Compound; Method; Transverse speed of sound in a polycrystal [km/s]; Elastic Debye temperature [K]; expt.
ST12 carbon; Tersoff (force field); 8.255; 1501; C (diamond, Fd-3m): transverse speed of sound = 12300 m/s, Debye temperature = 1860 K (approximate)